Simulation summary

We ran DFT (r2SCAN) on Cd$_3$BeS$_4$ (cadmium beryllium sulfide) in I$\bar{4}$2m, No. 121 and found that its highest principal lattice thermal conductivity (LTC) at 300 K from an r2SCAN phonon BTE calculation is 6.66 W/mK.
When Pb2SnO4 in P42/mbc is calculated with DFT (r2SCAN), the highest principal lattice thermal conductivity (LTC) at 300 K from an r2SCAN phonon BTE calculation is 4.39 W/mK.
When AgZn$_2$InTe$_4$ (silver zinc indium telluride) in I$\bar{4}$2m, No. 121 is calculated with r2SCAN+rVV10, the highest principal lattice thermal conductivity (LTC) at 300 K from an r2SCAN phonon BTE calculation is 3.79 W/mK.
We ran DFT (r2SCAN) on MgB2C2 in Pnnm and found that its highest principal lattice thermal conductivity (LTC) at 300 K from an r2SCAN phonon BTE calculation is 82.05 W/mK.
We ran DFT (r2SCAN) on GaSiO3 in P-31m and found that its highest principal lattice thermal conductivity (LTC) at 300 K from an r2SCAN phonon BTE calculation is 49.70 W/mK.
We ran DFT (r2SCAN) on Cu2HfSe3 in C2/m and found that its highest principal lattice thermal conductivity (LTC) at 300 K from an r2SCAN phonon BTE calculation is 1.73 W/mK.
When AgZnGaTe$_3$ (silver zinc gallium telluride) in I$\bar{4}$2d, No. 122 (temperature: 300) is calculated with r2SCAN+rVV10, the highest principal lattice thermal conductivity (LTC) at 300 K from an r2SCAN phonon BTE calculation is 2.44 W/mK, the direction-averaged phonon thermal conductivity of the isotopically pure crystal at 300 K from the Boltzmann transport equation with r2SCAN is 2.30 W/mK, the 4ph scattering rate Γ$_{4ph}$ normalised by the total rate for heat-carrying modes at 300 K (BTE with r2SCAN force constants) is 21.0 %, the phonon MFP at 50% of cumulative κ$_L$ at 300 K from the Boltzmann transport equation with r2SCAN is 106.4 nm, the a-axis lattice thermal conductivity at 300 K (r2SCAN, phonon BTE) is 2.44 W/mK and the lattice contribution to the thermal conductivity along b at 300 K (Boltzmann transport, r2SCAN meta-GGA) is 2.44 W/mK.
We ran DFT (r2SCAN) on Rb$_3$AlO$_3$ (rubidium aluminum oxide) in C2/m, No. 12 and found that its highest principal lattice thermal conductivity (LTC) at 300 K from an r2SCAN phonon BTE calculation is 1.38 W/mK.
We ran r2SCAN+rVV10 on Ba$_2$Ag$_2$Te$_3$ (barium silver telluride) in C2/m, No. 12 and found that its highest principal lattice thermal conductivity (LTC) at 300 K from an r2SCAN phonon BTE calculation is 0.57 W/mK.
When Ge2 La1 O7 Sc1 in P2$_1$/c, No. 14 (temperature: 300) is calculated with DFT (r2SCAN), the highest principal lattice thermal conductivity (LTC) at 300 K from an r2SCAN phonon BTE calculation is 3.55 W/mK, the direction-averaged phonon thermal conductivity of the isotopically pure crystal at 300 K from the Boltzmann transport equation with r2SCAN is 3.42 W/mK, the 4ph scattering rate Γ$_{4ph}$ normalised by the total rate for heat-carrying modes at 300 K (BTE with r2SCAN force constants) is 4.6 %, the phonon MFP at 50% of cumulative κ$_L$ at 300 K from the Boltzmann transport equation with r2SCAN is 41.8 nm, the a-axis lattice thermal conductivity at 300 K (r2SCAN, phonon BTE) is 3.36 W/mK and the lattice contribution to the thermal conductivity along b at 300 K (Boltzmann transport, r2SCAN meta-GGA) is 3.37 W/mK.
We ran DFT (r2SCAN) on orthorhombic lanthanum lutetium oxide and found that its highest principal lattice thermal conductivity (LTC) at 300 K from an r2SCAN phonon BTE calculation is 2.87 W/mK.
We ran DFT (r2SCAN) on pyrochlore Er$_2$Pt$_2$O$_7$ (temperature: 300) and found that its highest principal lattice thermal conductivity (LTC) at 300 K from an r2SCAN phonon BTE calculation is 17.08 W/mK, its direction-averaged phonon thermal conductivity of the isotopically pure crystal at 300 K from the Boltzmann transport equation with r2SCAN is 17.18 W/mK, its 4ph scattering rate Γ$_{4ph}$ normalised by the total rate for heat-carrying modes at 300 K (BTE with r2SCAN force constants) is 4.3 %, its phonon MFP at 50% of cumulative κ$_L$ at 300 K from the Boltzmann transport equation with r2SCAN is 189.3 nm, its a-axis lattice thermal conductivity at 300 K (r2SCAN, phonon BTE) is 17.08 W/mK and its lattice contribution to the thermal conductivity along b at 300 K (Boltzmann transport, r2SCAN meta-GGA) is 17.08 W/mK.
We ran DFT (r2SCAN) on CaPt$_3$O$_6$ (calcium platinum oxide) in Cmmm, No. 65 and found that its highest principal lattice thermal conductivity (LTC) at 300 K from an r2SCAN phonon BTE calculation is 51.61 W/mK.
We ran DFT (r2SCAN) on Cu2MgSnS4 in I-42m and found that its highest principal lattice thermal conductivity (LTC) at 300 K from an r2SCAN phonon BTE calculation is 6.01 W/mK.
When Rh2O3(II)-type alumina is calculated with r2SCAN+rVV10, the highest principal lattice thermal conductivity (LTC) at 300 K from an r2SCAN phonon BTE calculation is 25.01 W/mK and the κ$_L$ enhancement of the isotopically pure crystal over natural abundance at 300 K in r2SCAN with van der Waals interactions is 0.23 %.
We ran r2SCAN+rVV10 on K$_2$PdSe$_2$ (potassium palladium selenide) in Immm, No. 71 and found that its highest principal lattice thermal conductivity (LTC) at 300 K from an r2SCAN phonon BTE calculation is 5.12 W/mK.
When HoWB4 in Pbam is calculated with DFT (r2SCAN), the highest principal lattice thermal conductivity (LTC) at 300 K from an r2SCAN phonon BTE calculation is 45.66 W/mK and the r2SCAN isotope effect P = (κ$_{pure}$ − κ$_{nat}$)/κ$_{nat}$ on the lattice thermal conductivity at 300 K is 4.7 %.
We ran DFT (r2SCAN) on CaBeO2 in P3121 (temperature: 300, grain: 1) and found that its highest principal lattice thermal conductivity (LTC) at 300 K from an r2SCAN phonon BTE calculation is 10.57 W/mK, its direction-averaged phonon thermal conductivity of the isotopically pure crystal at 300 K from the Boltzmann transport equation with r2SCAN is 9.43 W/mK, its 4ph scattering rate Γ$_{4ph}$ normalised by the total rate for heat-carrying modes at 300 K (BTE with r2SCAN force constants) is 3.9 %, its phonon MFP at 50% of cumulative κ$_L$ at 300 K from the Boltzmann transport equation with r2SCAN is 47.3 nm, its a-axis lattice thermal conductivity at 300 K (r2SCAN, phonon BTE) is 8.75 W/mK and its lattice contribution to the thermal conductivity along b at 300 K (Boltzmann transport, r2SCAN meta-GGA) is 8.75 W/mK.
We ran DFT (r2SCAN) on tricalcium tungstate in R$\bar{3}$, No. 148 and found that its highest principal lattice thermal conductivity (LTC) at 300 K from an r2SCAN phonon BTE calculation is 6.73 W/mK.
We ran DFT (r2SCAN) on Ge1 Na2 O4 Zn1 in Pc, No. 7 and found that its highest principal lattice thermal conductivity (LTC) at 300 K from an r2SCAN phonon BTE calculation is 7.67 W/mK.
We ran DFT (r2SCAN) on radium fluoride in Fm$\bar{3}$m, No. 225 and found that its highest principal lattice thermal conductivity (LTC) at 300 K from an r2SCAN phonon BTE calculation is 8.64 W/mK and its r2SCAN isotope effect P = (κ$_{pure}$ − κ$_{nat}$)/κ$_{nat}$ on the lattice thermal conductivity at 300 K is 0 %.
When indium monosulfide in P6$_3$/mmc, No. 194 is calculated with r2SCAN+rVV10, the highest principal lattice thermal conductivity (LTC) at 300 K from an r2SCAN phonon BTE calculation is 15.64 W/mK.
When Cu2 Ge1 S2 Te2 Zn1 in C2, No. 5 is calculated with r2SCAN+rVV10, the highest principal lattice thermal conductivity (LTC) at 300 K from an r2SCAN phonon BTE calculation is 6.79 W/mK.
When La$_3$YO$_6$ (lanthanum yttrium oxide) in Ia$\bar{3}$, No. 206 (temperature: 300, grain: 20) is calculated with DFT (r2SCAN), the highest principal lattice thermal conductivity (LTC) at 300 K from an r2SCAN phonon BTE calculation is 6.47 W/mK, the direction-averaged phonon thermal conductivity of the isotopically pure crystal at 300 K from the Boltzmann transport equation with r2SCAN is 6.47 W/mK, the 4ph scattering rate Γ$_{4ph}$ normalised by the total rate for heat-carrying modes at 300 K (BTE with r2SCAN force constants) is 2.7 %, the phonon MFP at 50% of cumulative κ$_L$ at 300 K from the Boltzmann transport equation with r2SCAN is 84.7 nm, the a-axis lattice thermal conductivity at 300 K (r2SCAN, phonon BTE) is 6.47 W/mK and the lattice contribution to the thermal conductivity along b at 300 K (Boltzmann transport, r2SCAN meta-GGA) is 6.47 W/mK.